B₂GeTiV₄ [I4/mcm, tetragonal] by r2SCAN meta-GGA -> density 6.05 g cm⁻³, formation energy with respect to competing phases 137 meV/atom, density of states at the Fermi energy 0.54 per eV per atom
B₂MgNi₃ [P6₂22, hexagonal] by r2SCAN meta-GGA -> density 6.26 g cm⁻³, formation energy with respect to competing phases -118 meV/atom, cohesive energy per atom 5.07 eV per atom, density of states at the Fermi energy 0.21 per eV per atom
Ba₂Be₂O₆Zr [R3̄m, rhombohedral] by r2SCAN meta-GGA -> density 5.38 g cm⁻³, formation energy with respect to competing phases 33 meV/atom, cohesive energy per atom 6.34 eV per atom
AlKSb₄ [Pnma, orthorhombic] by r2SCAN+rVV10 -> density 4.66 g cm⁻³, cohesive energy per atom 2.95 eV per atom
Heusler Pd₂ScSn [Fm3̄m, cubic] by r2SCAN+rVV10 -> density 9.05 g cm⁻³, cohesive energy per atom 5.05 eV per atom, density of states at the Fermi energy 0.417 per eV per atom
B₂BaOs₂ [I4/mmm, tetragonal] by r2SCAN meta-GGA -> density 9.73 g cm⁻³, formation energy with respect to competing phases -16 meV/atom, cohesive energy per atom 6.40 eV per atom, density of states at the Fermi energy 0.72 per eV per atom
AsCo₇ [Fm3̄m, cubic] by r2SCAN meta-GGA -> density 9.02 g cm⁻³, formation energy with respect to competing phases 143 meV/atom, cohesive energy per atom 4.40 eV per atom, density of states at the Fermi energy 0.65 per eV per atom
CaIr₄Y [F4̄3m, cubic] by r2SCAN meta-GGA -> density 13.97 g cm⁻³, formation energy with respect to competing phases -2 meV/atom, cohesive energy per atom 6.49 eV per atom, density of states at the Fermi energy 0.89 per eV per atom
Ag₂P₂Si [I4̄2d, tetragonal] by r2SCAN meta-GGA -> density 5.53 g cm⁻³, formation energy with respect to competing phases -15 meV/atom, cohesive energy per atom 3.55 eV per atom
Co₂Ni [Pnma, orthorhombic] by r2SCAN meta-GGA -> density 9.19 g cm⁻³, formation energy with respect to competing phases 22 meV/atom, cohesive energy per atom 4.67 eV per atom, density of states at the Fermi energy 0.83 per eV per atom
Ga₂InN₃ [Cmc2₁, orthorhombic] by r2SCAN meta-GGA -> density 6.48 g cm⁻³, formation energy with respect to competing phases 12 meV/atom, cohesive energy per atom 4.18 eV per atom
KO₂Ti [I4̄2d, tetragonal] by r2SCAN+U -> density 3.12 g cm⁻³, formation energy with respect to competing phases 92 meV/atom